Computed values

- Cu (copper) in Fm-3m, C_i–F_Cu defect pair, 108-site supercell, pair distance 2.61 Å, no shared host neighbors, C coordinated to 5 Cu: r2SCAN change in the relaxation volume on pairing 0.3 Å³, largest displacement of a host atom 0.15 Å, Bader charge of C -0.79 e, shortest C-Cu distance 1.88 Å, Bader charge of F -0.75 e, shortest F-Cu distance 2.14 Å